DFT results

Crystal  Space group  System  Theory  Remark  Net spin on the atom (in its Voronoi cell) [electrons]
diamond cubic Si  Fd-3m  Ge_{Si}-Zn_{Si}, charge 0, spin 1, about Cs symmetry, nucleus: Ge with 3 Si at 2.37 to 2.40 Å and 1 Zn at 2.50 Å, part of the defect and with the most spin  DD-PBE0 on HSE06 geometries  the ground state is unsure  0.222